First-principles data

| Formula | Space group | System | Functional | Remark | Result | lab value |
|---|---|---|---|---|---|---|
| wurtzite GaP | - | - | EV93 | - | directionally averaged hole effective mass (harmonic mean) 0.313 m₀ | GaP (cubic, F-43m): hole mass = 0.6 m_e |
| C4H9N5 | #15 | -1% biaxial strain in the (001) plane | optB88-vdW | - | directionally averaged hole effective mass (harmonic mean) 3.528 m₀; energy difference ΔE with respect to the unstrained lattice 0.229 meV/atom; mean in-plane stress σ∥ (positive = tensile) -0.452 GPa | - |
| PbBrCl | Cmmm | - | GLLB-SC | - | directionally averaged hole effective mass (harmonic mean) 1.080 m₀ | - |
| MgSiN2 | #8 | - | HSE | doubtful | directionally averaged hole effective mass (harmonic mean) 1.242 m₀ | - |
| C4H20Cl6Ir2O6 | #2 | -1.5% uniaxial strain along [100] | r2SCAN+D3(BJ) | doubtful | directionally averaged hole effective mass (harmonic mean) 7.651 m₀ | - |
| SrSbS4 | #2 | +3% biaxial strain in the (001) plane | LDA | - | directionally averaged hole effective mass (harmonic mean) 1.354 m₀ | - |
| SrSnP2O8 | #12 | - | vdW-DF | doubtful | directionally averaged hole effective mass (harmonic mean) 2.140 m₀ | - |
| C5H8NO3PS | P21/c | - | r2SCAN+D3(BJ) | doubtful | directionally averaged hole effective mass (harmonic mean) 4.892 m₀ | - |
| Pb3GeS3Se | #160 | on the lattice of Pb3SnS3Se | r²SCAN | - | directionally averaged hole effective mass (harmonic mean) 0.201 m₀ | - |
| BaAu2O2 | #141 | - | r²SCAN | - | directionally averaged hole effective mass (harmonic mean) 0.469 m₀ | - |
| Rb2CaSe2O8 | #166 | - | revTPSS | doubtful | directionally averaged hole effective mass (harmonic mean) 4.441 m₀ | - |
| Li3AsS3Te | #160 | - | r²SCAN | - | directionally averaged hole effective mass (harmonic mean) 1.754 m₀ | - |
| BaCaMg4P4 | #67 | - | r²SCAN | doubtful | directionally averaged hole effective mass (harmonic mean) 0.513 m₀ | - |
| Sc2GeO5 | #15 | -2% uniaxial strain along [010] | SG4 | doubtful | directionally averaged hole effective mass (harmonic mean) 2.872 m₀ | - |
| C5H4Br2OS2 | #15 | - | GLLB-SC | - | directionally averaged hole effective mass (harmonic mean) 1.240 m₀ | - |
| InVO4 | #88 | +3% shear strain between [100] and [001] | GLLB-SC | doubtful | directionally averaged hole effective mass (harmonic mean) 2.190 m₀ | - |